First-principles data

We ran rev-vdW-DF2 on the reaction CH3OH* → CH3* + OH* on Mo(321) precovered with 3.6 N(CH3)2 per nm² (1.11 nm² cell) (remark: not checked against measurements) and found that its reaction energy with each species adsorbed separately is -2.18 eV.
When the reaction P-O + H2S → P-SH + H-O of one molecule with one P-O bond in borophosphosilicate glass with three B and two P to 14 Si (modelled as Si28B6P4O75) (at one 1.59 Å bond picked as typical, with the attacked P bonded to 4 O, and the leaving O to 1 P and 1 Si at an angle of 129° to the bond) is calculated with r2SCAN on r2SCAN+rVV10 geometries (remark: the same calculation in r2SCAN+rVV10 missed its lab check on reaction energies; the glass is a bond-switching model), the reaction energy relative to the gas-phase molecule and the pristine glass (negative = exothermic) is 0.95 eV.
When the reaction Zr(CH3O)(MeCp)* → Zr(MeCp)* + CH3O* on Al-terminated D023-ZrAl3(110) is calculated with optB88-vdW//rev-vdW-DF2 (remark: this method puts whole depositions too far uphill), the reaction energy with each species adsorbed separately is -0.08 eV.
When the reaction SiCl3* + H* → SiCl2* + HCl(g) (elimination from an adsorbed fragment; the group's Cl leaves with the other site's H) at two bonded surface atoms (Ge-SiCl3 and Ge-H) on otherwise H-covered Ge(110) (1.36 nm² cell) is calculated with HSE06-D3(BJ)//r2SCAN+rVV10 (remark: not checked against measurements), the energy of reaction to the separated products, best of the sites examined is 2.39 eV.